DFT results

compound & symmetry & case & theory & remark & result \\
\hline
SiO$_2$ on the polar planes of GaN & - & Ga atom (bonded to 1 H at 1.82 Å and 4 N at 1.97 to 2.02 Å; bonded to the added H; 5.8 Å into the GaN from the interface at the Ga face (0001) of GaN) at interstitial H (charge -1; 5.2 Å into the GaN from the interface at the Ga face (0001) of GaN) in a stack & HSE06 & one small model of the interface & q$_{IAO}$(Ga) in the ground state 0.82 e \\
magnesium oxide (MgO) & Fm$\bar{3}$m & Mg-site Tc (Tc$_\text{Mg}$), in its lowest form at each charge & r²SCAN & not checked against measurements & relaxation volume in charge state 0 3.2 Å3 \\
the gas-phase dissociation ZrCl4(SMe2)⁺ (in loosely held pieces) → ZrCl3(SMe2) + Cl⁺ & - & - & ωB97M-V//ωB97X-D3(BJ) & not checked against measurements & dissociation energy (T = 0 K) 8.70 eV \\
individual Ni atom on a free-standing 1H-MoS$_2$ monolayer in which O occupies one S site of the upper S plane & - & - & RPBE on r2SCAN+rVV10 geometries & the same calculation in r2SCAN+rVV10 missed its lab check & binding energy at the most stable site, relative to the free atom (positive = bound) 2.65 eV; saddle-point energy for permeation relative to the free atom 1.85 eV; lowest-energy-site energy with respect to an adatom on the pristine monolayer 0.00 eV; energy difference between the penetration transition state and an adatom on the pristine sheet, positive if the transition state is higher 4.50 eV \\